DFT results

When Sc,V-codoped polar orthorhombic HfO₂ (Pca2₁) with 9.38% Sc and 9.38% V on the cation sites (zero stress, single Hf₂₆Sc₃V₃O₆₄ SQS, homogeneous polarization switching via the tetragonal phase) is calculated with DFT (r2SCAN) (remark: not checked against measurements; the tetragonal structure is distorted), the transition-state energy for polarization switching, relative to the initial polar state is 55.3 meV per formula unit, the energy offset of the reversed-polarization state from the starting state, without dopant migration is -0.2 meV per formula unit and the spontaneous polarization P_s (half the switched charge along c) is 42.9 μC/cm².